| Formula | System | Theory | Remark | ¹⁷O NMR quadrupolar coupling parameter C_Q [MHz] |
|---|---|---|---|---|
| underdense amorphous InGaZnO4 of density 5.24 g/cm³ | O atom (bonded to 2 In and 1 Zn at 1.90 to 2.07 Å), quenched sample no. 7, free of defects | LAK on r2SCAN geometries | such values missed their lab check; a learned potential made the glass | 3.63 |